## barium gadolinium tantalate (Fm-3m, #225)
r²SCAN results
net spin moment: 0.70 Bohr magnetons per atom

## PbGe10Te6 (R-3m, #166)
r²SCAN+rVV10 results
net spin moment: 0.00 Bohr magnetons per atom